[r²SCAN+rVV10 with HSE06 band edges] I222 Ag2BaSnSe4(001) on P63mc CdSe(11-20): valence band offset of Ag₂BaSnSe₄ with respect to CdSe = 1.20 eV, conduction band offset of Ag₂BaSnSe₄ with respect to CdSe = 0.610 eV
[DFT-r2SCAN] a-SiO₂/(Ce,Nd)Ox/a-HfO₂ (Ce:Nd = 75:25 in the interlayer) (remark: a learned potential made the glass): Vt shift = -0.556 V, extra thickness = 2.93 angstrom, relative energy per cation (crystalline oxide = 0) = 0.296 eV
[DFT-r2SCAN] NTi₃Zn (Cmcm, #63): K0 = 160 GPa
[r²SCAN+rVV10] P-6m2 WC(10-11) on P-3m1 CaCd2P2(0001) (remark: this method failed a lab check: work of separation): interfacial work of separation = 2.28 J m⁻²
[r²SCAN+rVV10] P42/mnm TaO2(101) on P-3c1 Mg4Nb2O9(0001), fit 2 (remark: this method failed a lab check: work of separation): interfacial work of separation = 1.24 J m⁻²
[HSE06 with r²SCAN's spin-orbit shift] 2D heterostructure InSe/GeBi₂Te₄: theoretical Eg(InSe) = 2.39 eV
[r²SCAN+rVV10] hexagonal BaAgP(0001)/α-Li₂O(111): interfacial work of separation = 0.760 J m⁻², shortest film–substrate distance = 2.52 angstrom, dipole potential step across the interface = 0.900 eV
[HSE06 with spin–orbit coupling] Zn₀.₄₃₇₅Mg₀.₅₆₂₅S₀.₆₂₅Te₀.₃₇₅/HgZnS (Hg content 56.25%), pseudomorphic on MgS(001): conduction band offset of Hg₀.₅₆₂₅Zn₀.₄₃₇₅S with respect to Zn₀.₄₃₇₅Mg₀.₅₆₂₅S₀.₆₂₅Te₀.₃₇₅ = -1.55 eV, valence band offset of Zn₀.₄₃₇₅Mg₀.₅₆₂₅S₀.₆₂₅Te₀.₃₇₅ with respect to Hg₀.₅₆₂₅Zn₀.₄₃₇₅S = 0.655 eV, theoretical Eg(Zn₀.₄₃₇₅Mg₀.₅₆₂₅S₀.₆₂₅Te₀.₃₇₅) = 2.30 eV, theoretical Eg(Hg₀.₅₆₂₅Zn₀.₄₃₇₅S) = 1.40 eV